Calculated properties

| formula | symmetry | case | functional | remark | formation energy per atom [eV/atom] | measured |
|---|---|---|---|---|---|---|
| Sn3Pb3SeSTe4 | P1 | superlattice period 2 + 2 | r2SCAN | - | -0.43 | - |
| ScAlN2 | Pmc2_1 | - | AM05 | doubtful: it includes the strain energy of another functional's geometry | -1.66 | - |
| La2CoNi | P-3m1 | superlattice period 1 + 1 | WC | doubtful: it includes the strain energy of another functional's geometry | -0.04 | - |
| Ti4NiPt | P4/mmm | superlattice period 1 + 1 | LDA | doubtful: it includes the strain energy of another functional's geometry | -0.49 | - |
| WVS4 | Cmm2 | - | r2SCAN+D3(BJ) | - | -1.01 | - |
| Zr6Ga2CN | C2/m | superlattice period 1 + 1 | r2SCAN | - | -1.02 | - |
| HgSnSe | Cmme | - | PBEsol | - | -0.28 | - |
| Pb2Sn4S4TeSe | Cm | superlattice period 1 + 1 | PBEsol | - | -0.41 | - |
| Pd2AlSn | P2_1/c | superlattice period 2 + 2 | SOGGA11 | doubtful: it includes the strain energy of another functional's geometry | -0.75 | - |
| Co2Al2SiGe | P4mm | superlattice period 1 + 1 | PET-OMat-S (machine-learned potential) | - | -0.40 | - |
| V4Mo2MnFe | Pmm2 | - | HSE06 | - | 0.16 | - |
| Ca2Pt2Cd | Immm | - | LDA | doubtful: it includes the strain energy of another functional's geometry | -0.83 | - |
| MoMnFeGa | F-43m | - | HSE06 | doubtful: it includes the strain energy of another functional's geometry | 0.59 | - |
| CsZnAs | P6_3/mmc | - | PET-OMAD-S (machine-learned potential) | - | -0.42 | - |
| InSb2Se | - | 2D slab | r2SCAN+D4 | - | -0.16 | - |
| KFeO3 | Pm-3m | - | RPA@r2SCAN | - | -1.23 | - |
| MnMoCo2Ni4 | P4/mmm | superlattice period 2 + 2 | PET-OMat-S (machine-learned potential) | - | -0.03 | - |
| Sc2Os3Co | R-3m | - | HSE06 | - | -0.39 | - |
| NbVRu4Zn2 | P4/mmm | superlattice period 1 + 1 | r2SCAN | - | -0.30 | - |
| Ir4CoPtNi2 | P-4m2 | superlattice period 2 + 2 | MS1 | doubtful: it includes the strain energy of another functional's geometry | 0.03 | - |
| TiNbC | P-3m1 | superlattice period 2 + 2 | PBEsol | - | -0.61 | - |
| SnS2 | Fd-3m | - | r2SCAN | - | -0.50 | SnS2 (P-3m1): formation enthalpy -153.6 kJ/mol, or -0.5307 eV/atom (298 K) |
| CrRu2Zn2 | I4/mmm | - | HSE06 | doubtful: it includes the strain energy of another functional's geometry | 0.15 | - |
| KRbEu2O4 | P2/m | superlattice period 1 + 1 | MACE-MPA-0 (machine-learned potential) | - | -2.36 | - |